DFT results

Compound, Symmetry, Case, measured, Theory, Result
dolomite (CaMg(CO3)2), -, -, -, DFT-HSE06, calculated band gap 7.21 eV
Fr4SrCdTe4, I222, (110) surface, -, r2SCAN+rVV10, surface formation energy 0.23 J/m^2
Hf2V2C3, C2/m, -, -, DFT-r2SCAN, ρ 9.73 g/cm³; decomposition energy (negative if stable) 25 meV atom⁻¹; E_coh 7.26 eV/atom; total DOS at the Fermi energy 0.37 per eV per atom
BaB4O7, Pmn21, -, -, derived from diffusion Monte Carlo on cohesion (with LDA's fixed nodes) and from the RPA on formation and cohesion (on r2SCAN's orbitals), RPA underestimate of E_coh 0.31 eV/atom
monoclinic Ca3RhBi3, "P21/m, No. 11", -, -, DFT-r2SCAN, enthalpy of formation -0.77 eV/atom
tetragonal RbNdTa2O6, "P4/mmm, No. 123", -, -, DFT-r2SCAN, enthalpy of formation -2.90 eV/atom
monoclinic ordered Hf0.5Ti0.5O2, "P21/c, No. 14", -, -, r2SCAN+U, magnetic moment 0.00 μB per atom
monoclinic ordered CaSn0.5Si0.5Te3, "C2/m, No. 12", -, -, DFT-r2SCAN, mean atomic volume 33.7 A^3/atom
In2Ge3Sb2, Imm2, -, -, r2SCAN+rVV10, enthalpy of formation -0.03 eV/atom
tetragonal Nb4Si, "P4bm, No. 100", treated as non-magnetic, -, DFT-r2SCAN, enthalpy of formation -0.28 eV/atom
tetragonal ordered Cs2Te0.5S0.5, "P4/mmm, No. 123", -, -, DFT-HSE06, calculated band gap 2.61 eV
monoclinic Al2O3, "C2/m, No. 12", (100) face, Al2O3 (phase not stated): mean surface energy = 0.905 J/m² (face), DFT-r2SCAN, surface formation energy 1.08 J/m^2
cubic CoPdGa2, "Fm-3m, No. 225", -, -, DFT-r2SCAN, modulus of rigidity 44 GPa; Young modulus 121 GPa
monoclinic Li2CoTa3S7, "Pm, No. 6", -, -, r2SCAN+rVV10, enthalpy of formation -1.25 eV/atom
orthorhombic TaRhGe, "Pnma, No. 62", -, -, r2SCAN+D4, mean atomic volume 15.1 A^3/atom
orthorhombic VOF, "Pmn21, No. 31", -, -, r2SCAN+U, calculated Eg^dir 0.84 eV
orthorhombic FeGa2Al, "Cmcm, No. 63", -, -, DFT-r2SCAN, ρ 6.40 g/cm³; E_coh 3.54 eV/atom; total DOS at the Fermi energy 0.26 per eV per atom
Ag2CuPS4, I-4, -, -, DFT-r2SCAN, calculated band gap 1.51 eV
tetragonal NbCoGe, "P4/nmm, No. 129", -, -, DFT-PBEsol, enthalpy of formation -0.50 eV/atom
triclinic NiBBi, "P-1, No. 2", -, -, r2SCAN+rVV10, enthalpy of formation -0.07 eV/atom
monoclinic Ca2NbMoO6, "P21/c, No. 14", -, -, DFT-r2SCAN, modulus of rigidity 87 GPa; Young modulus 225 GPa
hexagonal K2HgSn, "P63/mmc, No. 194", -, -, r2SCAN with spin-orbit coupling, "E_inv (r2SCAN, negative for inverted bands) -4.44 eV"
monoclinic Ni2BeSi, "P21, No. 4", -, -, DFT-r2SCAN, mean atomic volume 10.0 A^3/atom
monoclinic TaW2N5, "P21/c, No. 14", -, -, DFT-r2SCAN, magnetic moment 0.00 μB per atom